| Crystal | Symmetry | Theory | Na-site bond length averaged over the 4 nearest neighbours [angstrom] |
|---|---|---|---|
| Na2HgSiSe3Te | Cm, #8 | DFT-PBEsol | 2.983 |
| ScNaV2O7 | C2 | DFT-HSE06 | 2.351 |